compound & symmetry & case & theory & remark & result \\
\hline
Nb2Ni6Ta5 & R-3m, No. 166 & (10-11) facet, 12.5 Å film & mBEEF & - & DOS within ~0.2 eV of E_F 1.054 states/eV per atom \\
Ag3MnSe4 & I-42m, No. 121 & - & r²SCAN+rVV10 & - & DOS within ~0.2 eV of E_F 0.574 states/eV per atom; electron spin polarization in an energy window around E_F 52.34 %; largest local magnetic moment (spin contribution) 3.432 Bohr magnetons \\
La2RhSn4 & Amm2, No. 38 & (010) facet, 4.6 Å film & r²SCAN & - & DOS within ~0.2 eV of E_F 0.580 states/eV per atom \\
CoGeSc & - & (10-10)-oriented slab, about 11 Å thick (on the ordered crystal's own axes), with Hf for the outermost Sc & HSE & - & DOS within ~0.2 eV of E_F 0.256 states/eV per atom; electron spin polarization in an energy window around E_F 4.87 % \\
Ni3Sn4 & R-3m, No. 166 & (0001) facet, 8.7 Å film & HSE & - & DOS within ~0.2 eV of E_F 0.480 states/eV per atom \\
Zr2CoSi & Pmc21 & (010) surface, 5.3 Å film & optB88-vdW & - & DOS within ~0.2 eV of E_F 0.954 states/eV per atom \\
Cr2Mn & P-3m1, No. 164 & - & HISS & - & DOS within ~0.2 eV of E_F 0.631 states/eV per atom; mean Fermi speed 5.604 10⁵ m/s \\
BiHfSbZr & P-3m1, No. 164 & - & HSE12s & - & DOS within ~0.2 eV of E_F 0.290 states/eV per atom \\
F6PdTa & C2/m, No. 12 & nanosheet, 1 layer & r²SCAN+D3(BJ) & - & DOS within ~0.2 eV of E_F 0.606 states/eV per atom \\
NbSi6TaW & Fmm2, No. 42 & - & HSE & - & DOS within ~0.2 eV of E_F 0.213 states/eV per atom \\
Se & Cmcm & - & HSEsol & - & DOS within ~0.2 eV of E_F 0.195 states/eV per atom \\
CoCuRu2 & P-6m2, No. 187 & - & r²SCAN & - & DOS within ~0.2 eV of E_F 0.931 states/eV per atom; mean Fermi speed 3.867 10⁵ m/s; electron spin polarization in an energy window around E_F 23.77 %; largest local magnetic moment (spin contribution) 1.758 Bohr magnetons \\
LaNiO3 & C2/c, No. 15 & (010) facet, 10.9 Å film & HSE & - & DOS within ~0.2 eV of E_F 0.066 states/eV per atom; electron spin polarization in an energy window around E_F 100 %; largest local magnetic moment (spin contribution) 1.166 Bohr magnetons \\
Cr5Fe3 & Cmmm, No. 65 & (010) facet, 9.9 Å film & r²SCAN & doubtful & DOS within ~0.2 eV of E_F 0.644 states/eV per atom; electron spin polarization in an energy window around E_F -30.57 %; largest local magnetic moment (spin contribution) 3.043 Bohr magnetons \\
Ge2SrZn2 & P4/nmm, No. 129 & - & HSE & - & DOS within ~0.2 eV of E_F 0.185 states/eV per atom \\
Au4HfSc & - & (010)-oriented slab, about 9 Å thick ({100} on the underlying tetragonal axes), with Ag for the outermost Au & HSE & - & DOS within ~0.2 eV of E_F 0.398 states/eV per atom \\
RhV2W & P4/mmm, No. 123 & - & rVV10 & - & DOS within ~0.2 eV of E_F 1.096 states/eV per atom \\
TiPdNiAu & I-4m2 & (100) surface, 11.5 Å film & r²SCAN+rVV10 & - & DOS within ~0.2 eV of E_F 0.640 states/eV per atom \\
CuOSZn & P3m1, No. 156 & - & LDA & - & DOS within ~0.2 eV of E_F 0.398 states/eV per atom; mean Fermi speed 3.796 10⁵ m/s \\
Cu2Pt3 & P4/m, No. 83 & (110) facet, 17.2 Å film & r²SCAN+SOC & - & DOS within ~0.2 eV of E_F 0.890 states/eV per atom \\
RhSnY2 & P21/m, No. 11 & (100) facet, 5.8 Å film & TASK & - & DOS within ~0.2 eV of E_F 0.626 states/eV per atom \\
TaSnSe4 & C2/m & sheet, 2 layers & HSE06+D3(BJ) & - & DOS within ~0.2 eV of E_F 0.352 states/eV per atom \\
As3B2In2Sb & Cm, No. 8 & - & r²SCAN & - & DOS within ~0.2 eV of E_F 0.109 states/eV per atom \\
AuZn5 & P21/m, No. 11 & (100) facet, 7.7 Å film & optB88-vdW & - & DOS within ~0.2 eV of E_F 0.328 states/eV per atom \\